Computed values

When GaS$_2$(1 0 -1) surface in P-1 (outermost layer S, subsurface Ga) is calculated with r2SCAN+rVV10, the γ$_{surf}$ is 0.42 J/m².
When CsCdAuS$_2$(1 1 1) surface in Cmme (outermost layer a half layer of Au, subsurface Cs) is calculated with r2SCAN+rVV10, the γ$_{surf}$ is 0.58 J/m².
When CuPt-ordered In$_2$AsP(11-20) surface in R3m (outermost layer In$_2$AsP, subsurface In$_2$AsP) is calculated with r2SCAN+rVV10, the γ$_{surf}$ is 0.75 J/m².
We ran r2SCAN+rVV10 on the (100) surface of In3Se2S2 in C2/m (ending in S over In) and found that its γ$_{surf}$ is 0.32 J/m².
When Na$_2$Si$_2$O$_5$(1 0 -2) surface in P2$_1$/c (outermost layer Na, subsurface 2 O) is calculated with r²SCAN, the γ$_{surf}$ is 1.33 J/m².
We ran r²SCAN on monoclinic Dy$_2$O$_3$(2 0 -1) surface (outermost layer O, subsurface O and 2 Dy) and found that its γ$_{surf}$ is 0.96 J/m².
We ran r2SCAN+U on NiF$_3$(01-12) surface in R-3 (outermost layer F, subsurface 2 F) and found that its γ$_{surf}$ is 0.51 J/m².
We ran r²SCAN on the (100) surface of A15 V3Si in Pm-3n (ending in half a plane of V over V2Si) and found that its γ$_{surf}$ is 2.55 J/m².
When RuSn$_2$(1 0 1) surface in I4/mcm (outermost layer Sn, subsurface Ru) is calculated with r²SCAN, the γ$_{surf}$ is 0.99 J/m².
When NaAlI$_4$(0 1 0) surface in Pnma (outermost layer a half layer of I, subsurface NaAlI$_2$) is calculated with r2SCAN+rVV10, the γ$_{surf}$ is 0.12 J/m².
We ran r2SCAN+rVV10 on SrMg$_2$As$_2$(10-12) surface in P-3m1 (outermost layer As, subsurface Mg) and found that its γ$_{surf}$ is 0.91 J/m².
When Chevrel-phase YbMo$_6$S$_8$(01-12) surface (outermost layer S, subsurface a half layer of S and Mo) is calculated with r²SCAN, the γ$_{surf}$ is 0.68 J/m².
When Y$_2$Cu$_2$O$_5$(0 1 0) surface in Pnma (outermost layer Y, subsurface 2 O) is calculated with r²SCAN, the γ$_{surf}$ is 1.96 J/m².
We ran r²SCAN on Zn$_3$MnSe$_4$(0 0 1) surface in I-42m (outermost layer a half layer of Zn, subsurface 2 Se) and found that its γ$_{surf}$ is 0.56 J/m².
When D023-ZrGa$_3$(1 0 1) surface (outermost layer a half layer of Ga, subsurface Ga, Ga and Zr) is calculated with r²SCAN, the γ$_{surf}$ is 1.34 J/m².
We ran r²SCAN on Ti$_2$Pd$_3$(1 0 0) surface in Cmcm (outermost layer Pd, subsurface Ti) and found that its γ$_{surf}$ is 1.97 J/m².
We ran r²SCAN on KAsO$_3$(0 1 0) surface in P2$_1$2$_1$2$_1$ (outermost layer O, subsurface O) and found that its γ$_{surf}$ is 0.42 J/m².
We ran r2SCAN+rVV10 on Na$_2$Sn(OH)$_6$(10-11) surface in R-3 (outermost layer OH, subsurface Na) and found that its γ$_{surf}$ is 0.40 J/m².
When rocksalt BaTe(1 1 0) surface in Fm-3m (outermost layer BaTe, subsurface BaTe) is calculated with r2SCAN+rVV10, the γ$_{surf}$ is 0.67 J/m².
When the (101) surface of Ba2ZnSe3 in Pnma (ending in Ba over 2 Se and Se) is calculated with r2SCAN+rVV10, the γ$_{surf}$ is 0.62 J/m².
We ran r²SCAN on the (100) surface of K2MoO4 in C2/m (ending in K over O, 2 O, K and MoO) and found that its γ$_{surf}$ is 0.28 J/m².
When the (201) surface of Y2Ni2In in P4/mbm (ending in Ni over Y) is calculated with r²SCAN, the γ$_{surf}$ is 1.19 J/m².
We ran r²SCAN on Au$_4$Al(1 0 0) surface in P2$_1$3 (outermost layer Au, subsurface Au, Au and Al) and found that its γ$_{surf}$ is 0.96 J/m².
When SrZnCr(PO$_4$)$_2$(-1 1 1) surface in P-1 (outermost layer Zn (out of ZnO), subsurface O (out of ZnO) and O) is calculated with r2SCAN+U, the γ$_{surf}$ is 0.48 J/m².
When CdC$_{12}$N$_2$H$_{10}$Br$_2$(1 0 0) surface in P-1 (outermost layer Br, subsurface H) is calculated with r2SCAN+rVV10, the γ$_{surf}$ is 0.23 J/m².
When Co$_5$B$_{16}$(0 0 1) surface in Pmma (outermost layer B (out of 3 B), subsurface B, 2 Co, a half layer of B, 2 B, 4 B, 2 B (out of 3 B) and 2 B) is calculated with r²SCAN, the γ$_{surf}$ is 2.60 J/m².
When Y$_6$PtS$_5$(1 3 1) surface in C2/m (outermost layer Y$_6$PtS$_5$, subsurface Y$_6$PtS$_5$) is calculated with r²SCAN, the γ$_{surf}$ is 0.81 J/m².
We ran r2SCAN+rVV10 on the (100) surface of beta-AuSe in C2/m (ending in Se over 2 Au) and found that its γ$_{surf}$ is 0.25 J/m².
When Li$_2$In(0 0 1) surface in Cmcm (outermost layer Li$_2$In, subsurface Li$_2$In) is calculated with r²SCAN, the γ$_{surf}$ is 0.78 J/m².
We ran r²SCAN on CaMgAg(0 0 1) surface in Pnma (outermost layer Ca, subsurface Ag) and found that its γ$_{surf}$ is 0.81 J/m².
We ran r²SCAN on CaCuRhO$_4$(1 1 0) surface in Imma (outermost layer a half layer of Ca, subsurface 2 O) and found that its γ$_{surf}$ is 1.12 J/m².
When the (1-10) surface of Ag3SbF12 in P-1 (ending in F over F and F) is calculated with r²SCAN, the γ$_{surf}$ is 0.24 J/m².